At the r2SCAN meta-GGA level, tetragonal VIr shows a net moment of 0.00 μB per atom.
According to r2SCAN+rVV10, Pa₂Ir₆B (Fm3̄m) has a net moment of 0.00 μB per atom.
According to r2SCAN meta-GGA, In11Sn4 (P42/mnm) has a net moment of 0.00 μB per atom.
At the r2SCAN+U level, HgMnTeO₆ (P312) shows a net moment of 0.33 μB per atom.
According to r2SCANh, ScGa₃Nb₁₂O₃₆ (Cm) has a net moment of 0.00 μB per atom.
According to r2SCAN+U+rVV10, Mg6MnO8 (Fm-3m) has a net moment of 0.00 μB per atom.
At the r2SCAN meta-GGA level, Gd₃ScO₆ (Ia3̄) shows a net moment of 0.00 μB per atom.
At the r2SCAN meta-GGA level, Zr2Ni6Cu (C2/m) shows a net moment of 0.00 μB per atom.